Computed values

LaScNi2Ge2 (P-3m1); r2SCAN; ω_p: 3.82 eV; Fermi velocity v_F (rms): 5.03 ×10⁵ m/s; ρλ: 17.4 ×10⁻¹⁶ Ω m²; min. plasma freq.: 3.52 eV; largest intraband plasma frequency: 3.96 eV; product of resistivity and electron mean free path along the most favourable axis: 16.8 ×10⁻¹⁶ Ω m²
ScMn₅Al₇ (Imm2); r2SCAN; cell volume per atom: 15.1 Å3/atom
NbVO₄ (P2₁/c); r²SCAN+U; elastic stiffness C46: 11.2 GPa
Fe₂AsS₃ (Pm); HSE06; calculated direct gap E_g^dir: 0.07 eV
Gd₆PuO₁₂ (R3̄); r2SCAN; cell volume per atom: 14.6 Å3/atom
Zn₃In₂Ga₄ (Fmmm); r2SCAN; number of electrons in occupied 4s states per Ga atom: 1.3; centre of gravity of the occupied Ga 4s states with respect to the Fermi energy: -5.66 eV; number of electrons in occupied 4p states per Ga atom: 2.2; centre of gravity of the occupied Ga 4p states with respect to the Fermi energy: -3.98 eV
C32H34N2O2S2 (P-1); r²SCAN+rVV10; number of electrons in occupied 2p states per N atom: 3.1; centre of gravity of the occupied N 2p states with respect to the top of the valence band: -6.23 eV; number of electrons in occupied 3p states per S atom: 3.8; centre of gravity of the occupied S 3p states with respect to the top of the valence band: -4.25 eV
Ni₈GeAs₂ (C2/m); r2SCAN; elastic stiffness C11: 247 GPa; elastic stiffness C12: 150 GPa; elastic stiffness C13: 129 GPa; elastic stiffness C22: 248 GPa; elastic stiffness C23: 161 GPa; elastic stiffness C33: 292 GPa